DFT (PBEsol) gives orthorhombic TiMoB₄ [Pmmm] a crystal density of 6.114 g cm⁻³, an average nearest-neighbor distance of 1.949 Å, a lattice parameter along the a axis of 3.042 Å, a unit-cell edge length b of 3.178 Å, a c-axis lattice parameter of 5.255 Å and an average Ti-site bond length (12 nearest neighbors) of 2.361 Å.
r2SCAN meta-GGA predicts that triclinic Ga₆P₃As₂Sb [P1] has a crystal density of 4.846 g cm⁻³, an average nearest-neighbor distance of 2.399 Å, a lattice parameter along the a axis of 3.984 Å, a unit-cell edge length b of 6.904 Å, a c-axis lattice parameter of 10.53 Å and an average Ga-site bond length (4 nearest neighbors) of 2.442 Å.
DFT (PBE) predicts that cubic CoAl [P2₁3] has a crystal density of 5.889 g cm⁻³, an average nearest-neighbor distance of 2.381 Å, a lattice parameter along the a axis of 4.593 Å and an average Al-site bond length (13 nearest neighbors) of 2.637 Å. When Co0.4989Al0.4989 (alloy, B2, Pm-3m) is measured, the density is 6000 kg/m³, or 6 g/cm³ (polycrystal).
DFT (PBE) predicts that CaPbCrNbO6 [F-43m] has a crystal density of 6.539 g cm⁻³, an average nearest-neighbor distance of 2.138 Å, a lattice parameter along the a axis of 7.915 Å and an average Ca-site bond length (12 nearest neighbors) of 2.798 Å.
DFT (PBEsol) gives tetragonal Hf₂NbTiO₈ [P-4m2] a crystal density of 8.325 g cm⁻³, an average nearest-neighbor distance of 2.009 Å, a lattice parameter along the a axis of 3.507 Å, a c-axis lattice parameter of 10.15 Å and an average Nb-site bond length (4 nearest neighbors) of 1.999 Å.
DFT (PBEsol) predicts that TaNF [Cmmm] has a crystal density of 9.419 g cm⁻³, an average nearest-neighbor distance of 2.038 Å, a lattice parameter along the a axis of 6.748 Å, a unit-cell edge length b of 7.579 Å, a c-axis lattice parameter of 2.950 Å and an average Ta-site bond length (6 nearest neighbors) of 2.102 Å.
rev-vdW-DF2 gives TiSiCSn [R3m] a crystal density of 5.257 g cm⁻³, an average nearest-neighbor distance of 2.172 Å, a lattice parameter along the a axis of 3.104 Å, a c-axis lattice parameter of 23.48 Å and an average first-shell bond length around the Ti site of 2.657 Å.
DFT (PBEsol) gives Mg3PdCo8 [P-4m2] a crystal density of 7.187 g cm⁻³, an average nearest-neighbor distance of 2.491 Å, a lattice parameter along the a axis of 4.738 Å, a c-axis lattice parameter of 6.699 Å and an average first-shell bond length around the Co site of 2.500 Å.
DFT (PBEsol) predicts that K6NBr3 [Fm-3m] has a crystal density of 2.133 g cm⁻³, an average nearest-neighbor distance of 2.954 Å, a lattice parameter along the a axis of 11.50 Å and an average first-shell bond length around the Br site of 3.888 Å.
DFT (PBE) gives YMgBiSb [P4/nmm] a crystal density of 6.785 g cm⁻³, an average nearest-neighbor distance of 3.107 Å, a lattice parameter along the a axis of 4.479 Å, a c-axis lattice parameter of 10.83 Å and an average Y-site bond length (12 nearest neighbors) of 3.455 Å.
DFT (PBE) gives orthorhombic PbHgSSe [Pmm2] a crystal density of 7.631 g cm⁻³, an average nearest-neighbor distance of 2.742 Å, a lattice parameter along the a axis of 4.413 Å, a unit-cell edge length b of 5.800 Å, a c-axis lattice parameter of 4.411 Å and an average Hg-site bond length (2 nearest neighbors) of 2.535 Å.
PBE+D3(BJ) predicts that WSSe [P-3m1] has a crystal density of 8.769 g cm⁻³ and an average nearest-neighbor distance of 2.452 Å.
DFT (PBEsol) gives orthorhombic HfTiV₂O₈ [C222] a crystal density of 5.450 g cm⁻³, an average nearest-neighbor distance of 1.915 Å, a lattice parameter along the a axis of 5.347 Å, a unit-cell edge length b of 9.713 Å, a c-axis lattice parameter of 5.353 Å and an average V-site bond length (6 nearest neighbors) of 1.924 Å.
DFT (PBEsol) predicts that NbAl12 [Im-3] has a crystal density of 3.137 g cm⁻³, an average nearest-neighbor distance of 2.754 Å, a lattice parameter along the a axis of 7.613 Å and an average Nb-site bond length (12 nearest neighbors) of 2.754 Å.
DFT (PBEsol) predicts that rhombohedral LaFeO₃ has a crystal density of 6.833 g cm⁻³, an average nearest-neighbor distance of 2.065 Å, a lattice parameter along the a axis of 5.551 Å, a c-axis lattice parameter of 13.27 Å and an average Fe-site bond length (6 nearest neighbors) of 1.987 Å. When LaFeO3 (orthorhombic perovskite, Pbnm setting, Pnma) is measured, the density is 6.656 g/cm³ (X-ray density).
DFT (PBE) predicts that cubic SrTiO3 [Pm-3m] (+0.5% uniaxial strain along [001]) has a crystal density of 4.964 g cm⁻³, an average nearest-neighbor distance of 2.134 Å, a shortest bond length from Sr to its first coordination sphere of 2.784 Å, a longest Sr–neighbour distance in the first coordination sphere of 2.792 Å and a mean lateral strain ε_lat of -0.118 %. Measurements on unstrained SrTiO3 (Pm-3m) find a density of 5110 kg/m³ (298 K).
DFT (PBE) predicts that trigonal Cs₂NaPb₃I₉ [P-3m1] has a crystal density of 4.375 g cm⁻³, an average nearest-neighbor distance of 3.399 Å, a lattice parameter along the a axis of 9.016 Å, a c-axis lattice parameter of 11.06 Å and an average Na-site bond length (12 nearest neighbors) of 4.439 Å.
DFT (PBEsol) predicts that tetragonal SiHfO₄ [P4/nbm] (remark: doubtful) has a crystal density of 7.896 g cm⁻³. When SiHfO4 (hafnon, zircon type, I41/amd) is measured, the density is 7 g/cm³.
DFT (PBE) predicts that trigonal Pb₂ZnS₃ [P3m1] has a crystal density of 5.409 g cm⁻³, an average nearest-neighbor distance of 2.583 Å, a lattice parameter along the a axis of 4.000 Å, a c-axis lattice parameter of 12.76 Å and an average Pb-site bond length (4 nearest neighbors) of 2.895 Å.
r2SCAN meta-GGA predicts that Ca3Cd8 [Im-3m] has a crystal density of 6.050 g cm⁻³, an average nearest-neighbor distance of 3.033 Å, a lattice parameter along the a axis of 10.38 Å and an average first-shell bond length around the Cd site of 3.159 Å.
r2SCAN meta-GGA gives orthorhombic W₂MoN₃ [Amm2] a crystal density of 13.67 g cm⁻³ and an average nearest-neighbor distance of 2.168 Å.
DFT (PBEsol) gives monoclinic Al₂GaP₃ [Cc] a crystal density of 2.946 g cm⁻³, an average nearest-neighbor distance of 2.362 Å, a lattice parameter along the a axis of 6.688 Å, a unit-cell edge length b of 11.58 Å, a c-axis lattice parameter of 6.688 Å and a lattice angle β of the conventional cell of 109.5 °.
DFT (PBEsol) predicts that orthorhombic Pb₂SnCrS₆ [Amm2] has a crystal density of 5.085 g cm⁻³, an average nearest-neighbor distance of 2.349 Å, a lattice parameter along the a axis of 8.048 Å, a unit-cell edge length b of 7.248 Å, a c-axis lattice parameter of 8.704 Å and an average Cr-site bond length (4 nearest neighbors) of 2.084 Å.
r2SCAN meta-GGA gives rocksalt ZrC (+2.4% biaxial strain in the (110) plane) a crystal density of 6.317 g cm⁻³, an average nearest-neighbor distance of 2.372 Å, a shortest bond length from C to its first coordination sphere of 2.372 Å, a longest C–neighbour distance in the first coordination sphere of 2.413 Å and an out-of-plane strain normal to (110) of -1.131 %. As measured, unstrained ZrC (cubic, Fm-3m) has a density of 6.56 g/cm³ (theoretical).